{"compound": "(010)-oriented β-Ga2O3 with a hydroxylated surface (terminal OH: 5.8 × 10¹⁴ cm⁻², bridging OH: 5.8 × 10¹⁴ cm⁻²)", "system": "surface O atom (bonded to H and Ga, and to Zr of the adsorbate; 0.2 Å below the adsorbate-free surface's top heavy atom; one of 2 alike) beside the adsorbed product of the step O-H* + ZrCl4 → O-ZrCl3* + HCl, areal coverage of 0.73 per square nanometer", "method": "r2SCAN+rVV10", "remark": "the product may have lower forms", "r(O-H) [Å]": 0.96, "r(O-Ga) [Å]": 1.92, "interatomic distance of the O-Zr bond (substrate to adsorbate) [Å]": 2.15}
{"compound": "hydroxyl-covered monoclinic ZrO2(-111) with a bridging OH density of 4.5 × 10¹⁴ cm⁻²", "system": "surface O atom (bonded to H and Zr, and to Zr of the adsorbate; 0.2 Å above the adsorbate-free surface's top heavy atom) beside the adsorbed product of the step (O)2Zr(NEtMe)2* + H2O → (O)2Zr(NEtMe)(OH)* + HNEtMe (earlier: Zr(NEtMe)4 binds at O-H and loses NEtMe as HNEtMe, then the grafted group loses NEtMe as HNEtMe to another O-H), areal coverage of 0.75 per square nanometer", "method": "r2SCAN+rVV10", "remark": "the product may have lower forms", "r(O-H) [Å]": 0.96, "r(O-Zr) [Å]": 2.26, "interatomic distance of the O-Zr bond (substrate to adsorbate) [Å]": 2.30}
{"compound": "amorphous SiO2 bearing 4.1 OH groups per square nanometer", "system": "O atom (in BHO; bonded to H and B; accepting an H bond from O, donating an H bond to O) of the adsorbed product of the step O-H* + O-B(OH)2* → (O)2B(OH)* + H2O (earlier: BCl3 binds at O-H and loses Cl as HCl, then H2O replaces the grafted group's Cl with OH, releasing HCl (twice)), areal coverage of 0.69 per square nanometer", "method": "r2SCAN+rVV10", "remark": "one small patch, and a learned potential made the glass; the surface is metastable, as it has a lower form; the product may have lower forms", "r(O-H) [Å]": 0.97, "r(O-B) [Å]": 1.36, "H···A distance as acceptor A in O–H···A [Å]": 2.13, "H-to-acceptor separation in the H bond donated to oxygen [Å]": 1.88, "Δz above the uppermost heavy atom of the adsorbate-free surface [Å]": 0.4}
{"compound": "hydroxylated α-Al2O3(0001) surface with 15.3 bridging OH groups per nm²", "system": "surface O atom (bonded to H and 2 Al, and to Zr of the adsorbate; donating an H bond to O; 0.1 Å above the adsorbate-free surface's top heavy atom) beside the adsorbed product of the step O-H* + Zr(NEtMe)4 → O-Zr(NEtMe)3* + HNEtMe, areal coverage of 0.73 per square nanometer", "method": "r2SCAN+rVV10", "remark": "the product may have lower forms", "r(O-H) [Å]": 0.97, "minimum O–Al bond length [Å]": 1.89, "maximum O–Al bond length [Å]": 1.99, "interatomic distance of the O-Zr bond (substrate to adsorbate) [Å]": 2.40, "H-to-acceptor separation in the H bond donated to oxygen [Å]": 1.87}
{"compound": "hydroxylated bixbyite In2O3(111), with 3.4 bridging OH per nm²", "system": "O atom (in C2H6InO3; bonded to H and O; donating an H bond to O) of the adsorbed product of the step O-InMe2* + O3 → O-InMe(CH2-OOOH)* (earlier: InMe3 binds at O-H and loses Me as CH4), coverage 0.56 per nm²", "method": "r2SCAN+rVV10", "remark": "the product may have lower forms", "r(O-H) [Å]": 1.03, "r(O-O) [Å]": 1.44, "H-to-acceptor separation in the H bond donated to oxygen [Å]": 1.51, "Δz above the uppermost heavy atom of the adsorbate-free surface [Å]": 0.6}
{"compound": "AlN (10-10) face with all top aluminum sites singly occupied by OH and all top nitrogen sites singly occupied by hydrogen", "system": "surface O atom (bonded to H and Al, and to Hf of the adsorbate; donating an H bond to O; 0.1 Å above the adsorbate-free surface's top heavy atom) beside intact adsorbed Hf(NMe2)4, areal coverage of 1.08 per square nanometer", "method": "r2SCAN+rVV10", "remark": "the surface is metastable, as it has a lower form; at best metastable, as a reacted form is lower", "r(O-H) [Å]": 0.99, "r(O-Al) [Å]": 1.76, "interatomic distance of the O-Hf bond (substrate to adsorbate) [Å]": 2.40, "H-to-acceptor separation in the H bond donated to oxygen [Å]": 1.81}
{"compound": "amorphous Si2N2O with 1.7 NH2, 3.4 OH and 3.4 NH per nm²", "system": "surface O atom (bonded to H and Si, and to Al of the adsorbate; donating an H bond to N; 0.9 Å below the adsorbate-free surface's top heavy atom) beside intact adsorbed AlMe3, coverage 0.85 per nm²", "method": "r2SCAN+rVV10", "remark": "one small patch, and a learned potential made the glass; the surface is metastable, as it has a lower form", "r(O-H) [Å]": 1.00, "r(O-Si) [Å]": 1.69, "interatomic distance of the O-Al bond (substrate to adsorbate) [Å]": 1.96, "H-to-acceptor separation in the H bond donated to nitrogen [Å]": 1.92}
{"compound": "amorphous HfO2 bearing 6.7 OH groups per square nanometer", "system": "surface O atom (bonded to H and 3 Hf; 1.6 Å below the adsorbate-free surface's top heavy atom) beside the adsorbed product of the step O-H* + Ta(NMe2)5 → O-Ta(NMe2)4* + HNMe2, areal coverage of 0.84 per square nanometer", "method": "r2SCAN+rVV10", "remark": "one small patch, and a learned potential made the glass; the product may have lower forms", "r(O-H) [Å]": 0.96, "minimum O–Hf bond length [Å]": 2.18, "maximum O–Hf bond length [Å]": 2.48}
{"compound": "clean (110)-oriented GaAs surface", "system": "O atom (bonded to H and O, and to Ga of the surface) of intact adsorbed H2O2, areal coverage of 0.74 per square nanometer", "method": "r2SCAN+rVV10", "remark": "at best metastable, as a reacted form is lower", "r(O-H) [Å]": 0.99, "r(O-O) [Å]": 1.45, "interatomic distance of the O-Ga bond (adsorbate to substrate) [Å]": 2.13, "Δz above the uppermost heavy atom of the adsorbate-free surface [Å]": 1.1}
{"compound": "zinc-blende gallium(III) phosphide", "system": "H_i-O_P associate, Cs-symmetric defect, net charge +2", "method": "PBEsol at r2SCAN's lattice", "bond length r(O–H) at the defect centre (64-site cell, one-point Brillouin-zone sampling) [Å]": 0.989}
{"compound": "clean (10-10)-oriented GaN surface", "system": "O atom (bonded to H and O; donating an H bond to N) of intact adsorbed H2O2, areal coverage of 1.01 per square nanometer", "method": "r2SCAN+rVV10", "remark": "at best metastable, as a reacted form is lower", "r(O-H) [Å]": 1.05, "r(O-O) [Å]": 1.47, "H-to-acceptor separation in the H bond donated to nitrogen [Å]": 1.58, "Δz above the uppermost heavy atom of the adsorbate-free surface [Å]": 2.1}
{"compound": "amorphous InGaZnO4 with 6.9 OH per nm²", "system": "surface O atom (bonded to H and In; accepting an H bond from F; 0.2 Å above the adsorbate-free surface's top heavy atom) beside intact adsorbed HF, coverage 0.86 per nm²", "method": "r2SCAN+rVV10", "remark": "one small patch, and a learned potential made the glass; the surface is metastable, as it has a lower form; at best metastable, as a reacted form is lower; a bond of the surface opens", "r(O-H) [Å]": 0.97, "r(O-In) [Å]": 2.09, "H···A distance as acceptor A in F–H···A [Å]": 1.30}
{"compound": "hydroxylated bixbyite Y2O3(111), with 3.1 bridging OH per nm²", "system": "surface O atom (bonded to H and 3 Y; 0.6 Å below the adsorbate-free surface's top heavy atom) beside reacted EtSH (split into C2H5S (on Y) and H (on O)), coverage 0.52 per nm²", "method": "r2SCAN+rVV10", "remark": "other products may be lower", "r(O-H) [Å]": 0.96, "minimum O–Y bond length [Å]": 2.36, "maximum O–Y bond length [Å]": 2.49}